gaseous Co(vtms)(CO)(NO), name: carbonyl(nitrosyl)(vinyltrimethylsilane)cobalt; ωB97M-V//ωB97X-D3(BJ) (remark: not checked against measurements; the double hybrid and the other functionals disagree; spin-contaminated); electron affinity (vertical) 0.63 eV; EA_ad 1.01 eV
gaseous TiCl3(NCO), name: trichloro(isocyanato)titanium; CCSD(T)//ωB97X-D3(BJ) (remark: not checked against measurements; a large triples correction); electron affinity (vertical) 2.19 eV; EA_ad 2.78 eV; VDE of the anion 3.28 eV